DFT results

Within rev-vdW-DF2, the band of the antisymmetric N-C stretch of CH2 bonded to C and N (mixed with the skeletal bend at CH2 bonded to two C; 2 modes per cell) at the reacting site after the step O-H* + SiMe3(NC4H8) → O-SiMe2(NC4H8)* + CH4 on amorphous SiO2 slab bearing 4.1 OH per square nanometer of surface (slab model with a cell area of 1.5 nm²) (remark: not checked against measurements; one small patch, and a learned potential made the glass; the product may have lower forms) is found to have an integrated IR absorption intensity per cell, polarised along the surface normal of 31 km/mol.